Within r2SCAN+rVV10, Na2CaPbCl6 in #146 is found to have a computed bandgap energy of 4.7 eV. Within GW (G0W0@r2SCAN), Rb2Li4PSb in #25 is found to have a computed bandgap energy of 1.7 eV.